Computed values

BEEF-vdW predicts that TaMnPt2 [I4/mmm] (remark: doubtful: it includes the strain energy of another functional's geometry) has an energy of formation of -0.53 eV per atom.
r2SCAN+rVV10 predicts that W-site Sb (Sb_W) in wolframite NiWO4 (x_Sb = 12.5%) (remark: not the ground state) has a net spin moment of the cell of 17 μB and a largest spin moment on one atom of 1.745 μB.
PBEsol predicts that BaGa2Si2 [Cmcm] has a volume of 22.3 Å³ per atom.
HSE06 predicts that As-site Sn (Sn_As) (site 3 of 4) in In2GaAs2Sb [Pmm2] (1-in-8 replacement) has a calculated gap between filled and empty levels of 0.000 eV.
PBEsol predicts that the RuAl2(101) surface [I4/mmm] (film thickness 5.9 Å) has a work function of 4.36 eV.
r²SCAN predicts that CaInB2O6 [R-3] has a lattice constant a of 4.914 Å and a lattice constant c of 16.55 Å.
r2SCAN+SOC gives La8Al2Ge [C2/m] (remark: doubtful: it includes the strain energy of another functional's geometry) an energy of formation of -0.34 eV per atom.
SOGGA predicts that S-site Ge (Ge_S) (site 3 of 3) in enargite-type Cu3SbS4 (1-in-16 replacement) (remark: doubtful: it includes the strain energy of another functional's geometry) has a substitution energy of 1.22 eV.
HSE06 gives Zr-site Rh (Rh_Zr) (8-fold site) in Zr3GeO8 [I-42m] (1-in-6 replacement) a calculated widest gap near the Fermi level of 1.661 eV, a calculated gap between filled and empty levels of 1.569 eV, a net spin moment of the cell of 1 μB and a largest spin moment on one atom of 0.699 μB.
PBEsol predicts that a neutral Hf-on-Ti antisite (Hf_Ti) in Hf5ZrTi2N4 [P1] (36-atom simulation cell, with respect to the elemental phases) has a defect formation energy of 0.21 eV.
r²SCAN gives TiVCl6 [C2/m] a largest spin moment on one atom of 2.240 μB.
PBEsol predicts that a film with its surfaces parallel to the (010) planes of IrRh2In3 (~13 Å slab cut parallel to {110} of the cubic parent structure, with Ga occupying the outermost In sites) has a work function of 4.84 eV.
PBEsol predicts that the (11-20) surface of Sc4Ir3Ag [R-3m] (9.1 Å film) has a density of states within about 0.2 eV of the Fermi level of 0.610 states/eV per atom.
LDA predicts that the delta-LiAlO2(110) surface (film thickness 5.5 Å) (remark: doubtful: it includes the strain energy of another functional's geometry) has a surface energy of 2.17 J/m².
HSE06 predicts that the YWC2(110) surface [Pnma] (film thickness 4.3 Å) (remark: doubtful: it includes the strain energy of another functional's geometry) has a surface energy of 2.18 J/m².
TM predicts that Te substituting for P in TaCo2P2 [P-3m1] (1 in 12) has a density of states within about 0.4 eV of the Fermi level of 0.612 states/eV per atom.